crystal	space group	case	functional	density of states within about 0.4 eV of the Fermi level [states/eV per atom]
Nb2Pt3	C2/m	silver dopant on a platinum site (next to 8 Nb and 4 Pt), substitution level 1/21	GGA-PBEsol	0.630
Sc4SiAsS2	P2/m	aluminum dopant on a silicon site, substitution level 1/4	GGA-PBEsol	0.343
Ta3W3Mo2	Amm2	scandium dopant on a tantalum site (next to 2 Mo, 2 Ta and 4 W), substitution level 1/12	r2SCAN+SOC	0.638
YAuAgGa	Imm2	-	GGA-PBEsol	0.363